Calculated properties

When the (10-10) Zr<sub>3</sub>Ir<sub>2</sub>PdAl<sub>3</sub> surface (space group P-62m) (film 6.2 angstroms in thickness) is calculated with r²SCAN+SOC, the density of states within about 0.2 eV of the Fermi level is 0.847 states/eV per atom.
When neutral interstitial He in Cs<sub>2</sub>LiMnH<sub>6</sub> (space group P-3) (30-atom simulation cell) is calculated with r²SCANh, the calculated gap between filled and empty levels is 2.092 eV, the net spin moment of the cell is 6 μB and the largest spin moment on one atom is 2.114 μB.
We ran PET-OMat-S (machine-learned potential) on CaPt<sub>6</sub>B<sub>2</sub> (space group P6/mmm) and found that its bulk modulus is 157 GPa.
We ran GW (G₀W₀@HSE06) on W substituting for Ge in wurtzite-stannite Cu2ZnGeS4 (space group Pmn21) (1 in 4) and found that its calculated widest gap near the Fermi level is 1.491 eV and its calculated gap between filled and empty levels is 1.491 eV. In experiments on undoped Cu2ZnGeS4 (wurtz-stannite, Pmn21), the band gap is 2.02 eV (300 K, indirect, average or recommended value).
We ran DFT-PBEsol on the (10-10) surface of Hf2Mn3Fe (space group P63/mmc) (4.2 Å film) and found that its work function is 3.84 eV.
We ran DFT-HSE06 on neutral P on the Pd site in BaPdCu<sub>5</sub>P<sub>2</sub> (space group P4/mmm) (36-atom simulation cell) and found that its density of states within about 0.4 eV of the Fermi level is 0.238 states/eV per atom.
We ran rVV10 on CaSn<sub>2</sub>Br<sub>6</sub> (space group C2/m) and found that its calculated smallest direct gap is 2.198 eV.
We ran v2-sregTM on the (100) HfRhPtIn surface (space group I-4m2) (film 8.4 angstroms in thickness) and found that its density of states within about 0.2 eV of the Fermi level is 0.602 states/eV per atom.
We ran DFT-HSE06 on the (101) Zr<sub>4</sub>NiCu surface (space group P4/mcc) (film 4.0 angstroms in thickness) (remark: doubtful: it includes the strain energy of another functional's geometry) and found that its surface energy is 1.76 J/m2.
We ran DFT-r2SCAN on Sn<sub>4</sub>SO<sub>7</sub> (space group R3) (remark: doubtful) and found that its extinction coefficient at 589 nm is 0.210.
We ran DFT-r2SCAN on Al<sub>12</sub>Co<sub>2</sub>Ni (space group C2/m) and found that its formation energy is -0.17 eV/atom.
We ran r²SCAN+rVV10 on Co substituting for Sn in α-Sn (space group Fd-3m) (1 in 32) and found that its substitution energy is 1.92 eV.
We ran BEEF-vdW on a neutral Hf-on-V antisite in a sheet of HfTiV2Se8 (36-atom cell) (remark: doubtful) and found that its work function is 5.52 eV.
We ran DFT-PBEsol on neutral Sr on the Te site in SrGa<sub>2</sub>Se<sub>2</sub>Te<sub>2</sub> (space group Cccm) (28-atom simulation cell) and found that its largest shift of a host atom is 1.142 Å.
When Ga substituting for Sn in Sc2Pd2Sn (space group P4/mbm) (1 in 6) is calculated with DFT-r2SCAN, the density of states within about 0.4 eV of the Fermi level is 0.553 states/eV per atom.
We ran DFT-HSE06 on the (11-20) HgBiAs surface (space group P3m1) (film 4.1 angstroms in thickness) and found that its calculated smallest direct gap is 0.745 eV.
When a neutral vacant Zn site in ordered Mg<sub>2.5</sub>Zn<sub>0.5</sub>In (space group C2/m) (32-atom simulation cell) is calculated with DFT-r2SCAN, the density of states within about 0.4 eV of the Fermi level is 0.359 states/eV per atom.
When InAl<sub>2</sub>As<sub>3</sub> (space group Cmc2<sub>1</sub>) is calculated with DFT-r2SCAN, the volume is 24.5 Å³/atom.
When TaPt4 (space group I4/m) is calculated with SevenNet-0 (machine-learned potential), the elastic constant C44 is 60.70 GPa, the highest zone-centre vibration of the computed cell is 124.5 cm⁻¹, the Poisson's ratio (Hill average) is 0.422, the longitudinal speed of sound in a polycrystal is 3.883 km/s, the transverse speed of sound in a polycrystal is 1.426 km/s and the elastic Debye temperature is 191.3 K.
We ran r²SCAN+SOC on TiAuZnGa (space group Pmmm) and found that its density of states within about 0.4 eV of the Fermi level is 0.543 states/eV per atom.
We ran DFT-HSE06 on ZrCuGaGe (space group P4/nmm) and found that its density of states within about 0.4 eV of the Fermi level is 0.393 states/eV per atom.
When N substituting for O in La4MnOS6 (space group P63mc) (1 in 4) is calculated with DFT (LDA) (remark: not the ground state; doubtful: it includes the strain energy of another functional's geometry), the substitution energy is 4.54 eV.
When the (010) MnRh<sub>6</sub>Al<sub>5</sub> surface (space group Cmmm) (film 6.3 angstroms in thickness) is calculated with HSE12s, the density of states within about 0.2 eV of the Fermi level is 0.267 states/eV per atom and the largest spin moment on one atom is 4.318 μB.
We ran PET-OMat-S (machine-learned potential) on the (110) surface of Pd3NiCu2 (space group P4/mmm) (4.1 Å film) and found that its surface energy is 1.50 J/m2.